Calculated properties

formula	system	theory	remark	result
cyclo[CH2CH2CH2CHCH]* → cyclo[CH2CH2CHCHCH]* + H* on the Si-terminated (111) surface of CoSi2	-	rev-vdW-DF2	not checked against measurements	ΔE of reaction with adsorbates at infinite separation 0.04 eV
amorphous InGaZnO4 (cooled at 270 K/ps)	O atom (bonded to 2 In and 2 Zn; 4.00 Å from the defect) at an O vacancy holding one H (charge -1; as H on metal; the missing O was bonded to 2 In, 1 Ga and 1 Zn; nearest metals In at 1.9 Å, Ga at 1.9 Å, Zn at 2.0 Å, In at 2.7 Å and Ga at 3.6 Å)	HSE06 on r2SCAN geometries	such values missed their lab check; a learned potential made the glass; it may ionize in a larger cell; metals trap two of the electrons, and in HSE06 such forms are almost never as stable as charge +1	¹⁷O C_Q -3.69 MHz